We ran scalar-relativistic Hartree-Fock on an isolated pair of neutral N and Cs atoms (lowest electronic state found, relative to the separate atoms) (remark: not checked against measurements) and found that its interaction energy (0.5 Å apart) is 797.3 eV, its interaction energy (0.6 Å apart) is 459.9 eV, its interaction energy (0.7 Å apart) is 283.7 eV, its interaction energy (0.8 Å apart) is 182.2 eV, its interaction energy (0.9 Å apart) is 117.5 eV and its interaction energy (1 Å apart) is 74.36 eV.
We ran scalar-relativistic LDA on an isolated pair of neutral Sc and Fe atoms (lowest electronic state found, relative to the separate atoms) (remark: not checked against measurements) and found that its interaction energy (0.5 Å apart) is 1014.8 eV, its interaction energy (0.6 Å apart) is 523.2 eV, its interaction energy (0.7 Å apart) is 276.0 eV, its interaction energy (0.8 Å apart) is 151.5 eV, its interaction energy (0.9 Å apart) is 85.41 eV and its interaction energy (1 Å apart) is 47.84 eV.
When an isolated pair of neutral C and Ar atoms (lowest electronic state found, relative to the separate atoms) is calculated with scalar-relativistic CCSD(T) (remark: not checked against measurements), the interaction energy (2.4 Å apart) is 0.100 eV.
When the krypton–molybdenum neutral-atom pair in isolation (pair energy minus the sum of the isolated-atom energies, lowest state found) is calculated with scalar-relativistic LDA (remark: not checked against measurements), the interaction energy (3.5 Å apart) is -0.087 eV.